{"compound": "orthorhombic Pt₂ScLa", "space_group": "Amm2", "method": "HISS", "lowest optical-branch frequency at the BZ center (negative for an imaginary mode) [1/cm]": 60.93}
{"compound": "tetragonal Al₄CuSi", "space_group": "I4₁/amd", "method": "SevenNet-0 (machine-learned potential)", "lowest optical-branch frequency at the BZ center (negative for an imaginary mode) [1/cm]": 104.7}
{"compound": "tetragonal Sn₄AuCo", "space_group": "P4/mmm", "method": "DFT (PBEsol)", "lowest optical-branch frequency at the BZ center (negative for an imaginary mode) [1/cm]": 62.23, "phonon-limited basal-plane resistivity at 300 K [uOhm cm]": 17.72, "c-axis electron-phonon resistivity at 300 K [uOhm cm]": 16.66, "total EPC strength λ": 0.337, "electronic mean free path at T = 300 K [nm]": 9.091}
{"compound": "trigonal ZrMgTeO₆", "space_group": "P312", "system": "+3% biaxial strain parallel to (112̄0), zero out-of-plane strain", "method": "PET-MAD-S 1.6+D3(BJ) (machine-learned potential)", "lowest optical-branch frequency at the BZ center (negative for an imaginary mode) [1/cm]": 79.77}
{"compound": "orthorhombic VW₂NbC₄", "space_group": "Cmm2", "method": "DFT (PBEsol)", "lowest optical-branch frequency at the BZ center (negative for an imaginary mode) [1/cm]": 175.4, "total EPC strength λ": 0.628, "electronic mean free path at T = 300 K [nm]": 3.014}
{"compound": "TiTa2W3N6", "space_group": "P3m1", "method": "DFT (PBEsol)", "lowest optical-branch frequency at the BZ center (negative for an imaginary mode) [1/cm]": 60.73}
{"compound": "hexagonal Ag₂Ba₂AsSb", "space_group": "P6̄m2", "method": "PET-MAD-S 1.6 (machine-learned potential)", "lowest optical-branch frequency at the BZ center (negative for an imaginary mode) [1/cm]": 61.68}
{"compound": "rhombohedral Ga₃RuMg₂", "space_group": "R3̄m", "system": "-2% biaxial strain parallel to (0001)", "method": "r2SCAN meta-GGA", "lowest optical-branch frequency at the BZ center (negative for an imaginary mode) [1/cm]": 58.37}